Within DFT-r2SCAN, orthorhombic Ru1 Ti5 (Cmmm) is found to have a cell volume per atom of 16 Å³ per atom.